DFT results

compound; space group; case; functional; remark; result
ScTi3; -; (001) film, about 9 Å thick ({0001} on the underlying hexagonal axes); r2SCAN; -; density of states within about 0.2 eV of the Fermi level 1.353 states/eV per atom
Sc3RuAl3Sn2; P-62m; (10-10) surface, 18.0 Å film; r2SCAN+rVV10; -; density of states within about 0.2 eV of the Fermi level 0.371 states/eV per atom
Pt2Al; -; (100) film, about 11 Å thick, with Au for the outermost Pt; HLE17; -; density of states within about 0.2 eV of the Fermi level 0.367 states/eV per atom
intermetallic Cr5Al(110) surface; P4/mmm; 8.1 Å film; PBEsol; doubtful; "density of states within about 0.2 eV of the Fermi level 0.911 states/eV per atom; spin polarisation near the Fermi level 8.03 %; largest spin moment on one atom 1.336 μB"